Rb3CdB5O10 (space group P21/c); r2SCAN; minimum B–O interatomic distance: 1.33 Å; minimum Cd–O interatomic distance: 2.15 Å; minimum Rb–O interatomic distance: 2.76 Å
AgBiO(AsO₄) (space group C2/c, monoclinic); r2SCAN; minimum As–O interatomic distance: 1.70 Å; minimum Bi–O interatomic distance: 2.12 Å; minimum Ag–O interatomic distance: 2.22 Å
Sc6CoZn5 (space group Cmmm); r2SCAN; minimum Sc–Co interatomic distance: 2.79 Å; minimum Sc–Zn interatomic distance: 2.84 Å
K₄U₃TiS₈ (space group R3̄m, rhombohedral); r²SCAN+rVV10; minimum Ti–S interatomic distance: 2.66 Å; minimum U–S interatomic distance: 2.77 Å; minimum K–S interatomic distance: 3.13 Å
TiCoCuZn (space group F-43m); r2SCAN; minimum Co–Zn interatomic distance: 2.56 Å; minimum Ti–Co interatomic distance: 2.56 Å; minimum Ti–Cu interatomic distance: 2.56 Å
Ho₂Ni₁₂P₇ (space group P6̄, hexagonal); r2SCAN; minimum Ni–P interatomic distance: 2.13 Å; minimum Ho–P interatomic distance: 2.84 Å
YMg3Ag2 (space group C2/m); r2SCAN; minimum Mg–Ag interatomic distance: 2.73 Å; minimum Y–Ag interatomic distance: 3.01 Å
LaCoCuSi₂ (space group I4̄m2, tetragonal); r2SCAN; minimum Co–Si interatomic distance: 2.39 Å; minimum Cu–Si interatomic distance: 2.39 Å; minimum La–Si interatomic distance: 3.17 Å